compound & space group & system & theory & remark & result \\
\hline
hydroxylated monoclinic ZrO2(-111), with 4.5 bridging OH per nm² & - & MoCl5 adsorbed on a full inhibitor layer of acetylacetone (enol) (bound by Hacac + OH* → C5H7O2* + H2O; 3.0 per nm²), less one molecule per cell,, 1.33 nm² cell, gas at 10 Pa & transition-state theory on HSE06-D3(BJ)//r²SCAN+rVV10 & not checked against measurements; the reference layer relaxed to a lower form; with estimated vibrations & log10(equilibrium coverage) of the molecularly adsorbed species at 400 °C, as a fraction of sites and with reactions neglected -7.2 \\
amorphous In2O3 & - & O atom (bonded to 3 In; 2.71 Å from the defect) at interstitial H (charge -1; as a hydroxyl; nearest metals In at 2.7 Å, In at 2.7 Å, In at 2.8 Å, In at 3.0 Å and In at 3.1 Å) & HSE06 on r²SCAN geometries & such values missed their lab check; a learned potential made the glass; it may ionize in a larger cell; metals trap two of the electrons, and in HSE06 such forms are almost never as stable as charge +1 & C_Q (e²qQ/h) of ¹⁷O 4.74 MHz \\
wurtzite CdSe & P63mc & interstitial P & DD-RSH-CAM & this charge state isn't settled & closest phosphorus–selenium distance, charge state +3 2.30 Å; closest phosphorus–selenium distance, charge state +1 2.31 Å; closest phosphorus–selenium distance, charge state 0 2.19 Å; closest phosphorus–selenium distance, charge state -1 2.26 Å \\
SiH2F* on Rh(211) & - & - & r²SCAN+rVV10//rev-vdW-DF2 & the same calculation in rev-vdW-DF2 missed its lab check; a bond is so stretched that an adsorbate may be little more than its pieces; some starts fell apart, so it may be short-lived; the slab's lower magnetic state isn't used & ΔE_form with HF, SiH4 and H2 gases as the energy reference -3.40 eV \\
gas-phase dissociative electron attachment e⁻ + MePO3H2 → CH3PO2OH⁻ + H & - & parent molecule: methylphosphonic acid & r²SCAN-D4//ωB97X-D3(BJ) & not checked against measurements & thermochemical onset at 0 K 0.84 eV \\
indium gallium oxide (amorphous, 1 In per 5 Ga) & - & O atom (bonded to 3 Ga at 1.85 to 1.92 Å), defect-free, melt-quenched sample 2 & r²SCAN & such values missed their lab check; a learned potential made the glass & C_Q (e²qQ/h) of ¹⁷O 4.01 MHz; EFG asymmetry parameter η 0.60 \\
threefold-coordinated Si atom (O_3≡Si•) near the interface of SiO2 on Si(001) (model 3) & - & a-SiO2 side of interface 2, d = 3.6 Å & HSE & one site in one model; one charge is only metastable; this method missed its lab check & thermodynamic transition level ε(0/-1) relative to the Si valence band maximum 1.86 eV; E_C − E_t (0/-1, Si) -0.73 eV; Fermi level above the amorphous SiO2 VBM at which charge states 0 and -1 have equal formation energy 5.78 eV; separation between the amorphous SiO2 conduction-band edge and the 0/-1 trap level, E_C − E_t 1.69 eV \\
amorphous Zr2Al2O7 & - & reaction Zr-O + H2O → Zr-OH + H-O of one molecule with one Zr-O bond, at one 2.23 Å bond picked for a low transition state, with the attacked Zr bonded to 7 O, and the leaving O to 3 Zr at angles of 87° and 146° to the bond & r²SCAN+rVV10 & a learned potential made the glass; the molecule falls apart with no barrier & calculated band gap E_g of the simulation cell (Γ point, product) 4.29 eV \\